Calculated properties

crystal & symmetry & system & theory & result \\
\hline
PdAl$_2$ & Fm$\bar{3}$m & Li$_\text{Pd}$, 1 in 8 & DFT (r2SCAN) & density of states within about 0.4 eV of the Fermi level 0.373 states/eV per atom \\
CoTi$_2$Si$_2$ & P4/mbm & Va$_\text{Ti}$[0], 30-atom cell & DFT-PBEsol & density of states within about 0.4 eV of the Fermi level 0.612 states/eV per atom \\
Mn2Pd3Au6 & C2/m & - & DFT (LDA) & density of states within about 0.4 eV of the Fermi level 0.414 states/eV per atom; spin polarisation near the Fermi level -24.32 %; largest spin moment on one atom 3.823 μB \\
LaGdCd$_6$ & P$\bar{6}$m2 & - & HISS & density of states within about 0.4 eV of the Fermi level 0.462 states/eV per atom; spin polarisation near the Fermi level -3.82 %; largest spin moment on one atom 7.266 μB \\